DFT results

Task: estimate the HSE06 hybrid DFT result for InCdLaMg (F-43m).
Answer: calculated band gap Eg 0.00 eV

Task: estimate the HSE06 hybrid DFT result for the (101) surface of Sc3Pt2In (P4/mmm) (6.3 Å film).
Answer: calculated band gap Eg 0.00 eV